DFT (r2SCAN) predicts that Na4Er3BiS8 (R-3m, No. 166) has a formation enthalpy of -1.8 eV atom⁻¹.
DFT (r2SCAN) gives Y4Zr3O12 (P-1, No. 2) a formation enthalpy of -3.8 eV atom⁻¹.
DFT (r2SCAN) predicts that TiTa3In2C2 (P3m1) has a formation enthalpy of -0.6 eV atom⁻¹.
DFT (r2SCAN) predicts that NbAu3 (P4/mmm, No. 123) has a formation enthalpy of -0.1 eV atom⁻¹.
r²SCAN+rVV10 predicts that C6H14O5 (P21, No. 4) has a formation enthalpy of -0.5 eV atom⁻¹.
r²SCAN+rVV10 predicts that C4H5LiO6 (P21, No. 4) has a formation enthalpy of -1.0 eV atom⁻¹.
DFT (r2SCAN) predicts that Sc3NiPd2Sn3 (P-62m, No. 189) has a formation enthalpy of -0.8 eV atom⁻¹.
DFT (r2SCAN) gives Ba2Ag4InGe3 (P-4m2, No. 115) a formation enthalpy of -0.3 eV atom⁻¹.
DFT (r2SCAN) predicts that ZrCuSi2 (P4/nmm, No. 129) has a formation enthalpy of -0.5 eV atom⁻¹.
r²SCAN+rVV10 gives Tl2NpCl4F2 (C2/m, No. 12) a formation enthalpy of -2.3 eV atom⁻¹.
DFT (r2SCAN) gives NbAu (P4/mmm, No. 123) a formation enthalpy of -0.1 eV atom⁻¹.
DFT (r2SCAN) predicts that TiCu4ZnAl2 (P4/mmm, No. 123) has a formation enthalpy of -0.2 eV atom⁻¹.
DFT (r2SCAN) predicts that CaCu3Al2 (Cmcm, No. 63) has a formation enthalpy of -0.3 eV atom⁻¹.
DFT (r2SCAN) gives YAc(CN2)3 (R3, No. 146) a formation enthalpy of -0.9 eV atom⁻¹.
DFT (r2SCAN) gives Ag2BeGeO4 (I-4, No. 82) a formation enthalpy of -1.5 eV atom⁻¹.
r²SCAN+rVV10 gives BaAu2Bi2 (P4/nmm, No. 129) a formation enthalpy of -0.6 eV atom⁻¹.
r²SCAN+rVV10 gives TlAuZrTe3 (P21/m, No. 11) a formation enthalpy of -0.7 eV atom⁻¹.
DFT (r2SCAN) predicts that ErH3 (Fm-3m) has a formation enthalpy of -0.6 eV atom⁻¹. Measurements on ErH3 (P-3c1) find a formation enthalpy of -58 kcal/mol (298 K).
r²SCAN+rVV10 predicts that C12H30O24Sm2 (P-1, No. 2) has a formation enthalpy of -1.1 eV atom⁻¹.
DFT (r2SCAN) gives Zr5Pb3Ge (P63/mcm) a formation enthalpy of -0.6 eV atom⁻¹.
DFT (r2SCAN) predicts that SrAgSbS3 (P21/m) has a formation enthalpy of -0.9 eV atom⁻¹.
r²SCAN+U gives CsV2O5 (P21/c, No. 14) a formation enthalpy of -2.5 eV atom⁻¹.
DFT (r2SCAN) gives CaAg3Zn2 (Cmcm, No. 63) a formation enthalpy of -0.2 eV atom⁻¹.
DFT (r2SCAN) gives Pb2BiIrO8 (Cmmm, No. 65) a formation enthalpy of -1.0 eV atom⁻¹.